Simulation summary

[DFT (PBEsol)] Sc2ZrZnCu2Al3 (space group Amm2): bulk elastic modulus = 108 GPa
[PET-OMat-S (machine-learned potential)] KNaAsH (space group P3m1, no. 156): bulk elastic modulus = 15 GPa
[DFT (PBEsol)] Ti₂V₂CN (space group Imm2, no. 44): bulk elastic modulus = 202 GPa
[DFT (PBEsol)] KNaCdSe₂ (space group I4̄m2, no. 119): bulk elastic modulus = 22 GPa
[MACE-MPA-0 (machine-learned potential)] BaSnS3 (space group R-3c): bulk elastic modulus = 50 GPa
[DFT (PBEsol)] TlMgScCl₆ (space group P312, no. 149): bulk elastic modulus = 21 GPa
[HSE06 hybrid DFT] Lu₃GeSe₂ (space group Immm, no. 71): bulk elastic modulus = 79 GPa
[GAM] Tl₄As₃Bi (space group P4̄3m, no. 215): bulk elastic modulus = 25 GPa